compound & space group & method & volume [Å³ per atom] \\
\hline
Nb2VB6 & P6/mmm & r2SCAN+rVV10 & 9 \\